Calculated properties

crystal	case	functional	remark	result
unimolecular decomposition of SnCl(OH)$_2$(g) to Sn(OH)$_2$(g) and Cl(g)	-	B2GP-PLYP-D3(BJ)//ωB97X-D3(BJ)	not checked against measurements	BDE at 0 K 1.71 eV
F on O's site in amorphous Ga-Zn oxide (Ga:Zn = 2:1)	at an O site originally bonded to Ga at 1.84 Å, Ga at 1.86 Å, Ga at 1.87 Å, Fermi level at the conduction band minimum, against ½F2 and ½O2	DD-PBE0	a learned potential made the glass; not checked against measurements; one site in one model; the ion has left its site, so it's more like an interstitial near a neutral vacancy	defect formation energy, q = -1 0.27 eV